First-principles data

Ni4GaAl7 (space group R3m) by PBEsol → ΔE_f -0.44 eV per atom
tetragonal Al2AgCo (space group P4/mmm), +1% uniaxial strain along [001] by r²SCAN → net magnetization 0.15 μB/atom
tetragonal MgKAs (space group P4/nmm) by PBEsol → C33 43.64 GPa, C44 14.08 GPa, Poisson's ratio from the Hill-averaged bulk and shear moduli 0.229, isotropic aggregate V_P 4.353 km s⁻¹, S-wave velocity of the polycrystalline material 2.582 km s⁻¹, Debye characteristic temperature from elastic data 286.2 K
CuGaPCl (space group I212121), +2% biaxial strain in the (100) plane, other dimensions held by SCAN → calculated bandgap energy 0.99 eV
Si2C3 (space group Imma) by PBEsol → distance from C to its farthest first-shell neighbor 1.734 Å
rhombohedral Co8WNb2Ta (space group R3m), no spin by PBEsol → DOS within ~0.4 eV of E_F 1.573 states/eV per atom
orthorhombic Mo2WN3 (space group Cmc2_1) by PET-OMAD-S (machine-learned potential) → volume 9.8 Å³ per atom
orthorhombic In2CuAgSe4 (space group Ama2) by r²SCAN (remark: doubtful: it includes the strain energy of another functional's geometry) → ΔE_f -0.49 eV per atom
trigonal ordered Cd0.5Zn0.5Te (space group P3m1), -0.8% biaxial strain in the (0001) plane by bond-order (force field) → min. optical phonon freq. at Γ (imag. as negative) 61.88 cm⁻¹
hexagonal actinium nitride (AcN) (space group P6_3mc), +0.75% biaxial strain in the (0001) plane by PBEsol (remark: without LO-TO splitting) → highest Γ-point phonon frequency 371 cm⁻¹
wurtzite Si0.5Ge0.5 by LDA (VWN) (remark: doubtful: it includes the strain energy of another functional's geometry) → energy relative to the I-4m2 phase -217.0 meV/atom
Sr2IrNiO6 (space group I4/m) by PBE → a-axis length 5.552 Å, c lattice constant 8.040 Å, ρ 6.997 g/cm3, mean nearest-neighbor separation 2.091 Å, smallest first-neighbour distance of nickel 2.029 Å, distance from Ni to its farthest first-shell neighbor 2.054 Å